[the Boltzmann equation for a metal (on r2SCAN's electron-phonon coupling, with PBEsol's spin-orbit correction)] orthorhombic Ir3Zn5 [Cmmm]: electron mean free path λ at 300 K (r2SCAN, with any SOC correction) = 7.1 nm, intrinsic (phonon-limited) resistivity ρ_e-ph at T = 300 K (r²SCAN plus SOC correction, if any) = 24.00 μΩ cm, electrical resistivity of a square nanowire 8 nm wide at 300 K (r2SCAN, with any SOC correction) = 35.2 μΩ cm, electron momentum relaxation time at 300 K (Drude model) = 12.7 fs, ratio of worst-direction to best-direction resistivity in r2SCAN, after any SOC correction = 1.51, phonon-limited resistivity at 300 K along the most conductive direction (r2SCAN, with any spin-orbit correction) = 20.70 μΩ cm
[r2SCAN] monoclinic Tm2Mo3Si4(010) surface [P2_1/c]: specific surface energy = 2.24 J/m²
[HSE06] As16S17 [P2]: calculated electronic band gap = 2.31 eV
[r2SCAN] orthorhombic Y2InSn3(151) surface [Cmmm]: specific surface energy = 0.73 J/m²
[r2SCAN] triclinic Na4Bi2O5 [P-1]: density ρ = 5.70 g/cc, energy relative to competing phases = 12 meV atom⁻¹, cohesive energy = 3.62 eV per atom
[r2SCAN+rVV10] monoclinic Ba2P6O17 [P2_1]: G = 24 GPa, modulus of elasticity = 61 GPa
[ensemble Monte Carlo (on r2SCAN's valleys corrected by HSE06)] orthorhombic Cu2CdSiS4 [Pmn2_1]: percentage fall in electron velocity from its maximum on doubling the field = 26 %, maximum electron drift velocity = 1.64 10⁷ cm/s, applied field needed to bring electrons to 90% of their highest drift velocity = 42 kV/cm, longitudinal electron mobility (∥ E, Monte Carlo) = 480 cm²/(V s), electron peak-velocity field = 56 kV/cm, ensemble-averaged electron energy at a field strength of 100 kV/cm = 0.553 eV
[r2SCAN] cubic La2Y2Rh3 [I2_13]: net magnetization = 0.00 Bohr magnetons per atom
[strained cells' levels (r2SCAN, without spin-orbit coupling)] tetragonal Al2TeSe2 [I4_1md]: hole deformation potential = 0.7 eV
[r2SCAN] monoclinic Ag2In2SeS3 [C2]: κ_ph,a (300 K, r2SCAN BTE) = 0.77 W/m-K, phonon thermal conductivity along b at 300 K from r²SCAN Boltzmann transport calculations = 0.69 W/m-K, κ_ph ∥ c (300 K, BTE, r2SCAN) = 0.86 W/m-K, mean free path above which phonons carry half of the heat at 300 K (Boltzmann transport, r²SCAN) = 18.9 nm, Tr(κ_L)/3 of the isotopically pure material at 300 K (BTE, r2SCAN functional) = 0.81 W/m-K, four-phonon scattering fraction for heat-carrying modes at 300 K from the Boltzmann transport equation with r2SCAN = 32.2 %
[isotropic Eliashberg theory in r2SCAN] orthorhombic YRuB2 [Pnma]: T_c (isotropic Migdal–Eliashberg) = 21.2 K; vs measured: superconducting temperature 7.8 K (LuRuB2 type)
[perturbation theory (r2SCAN)] wurtzite cadmium selenide [P6_3mc]: AMSET input high-frequency relative permittivity = 6.4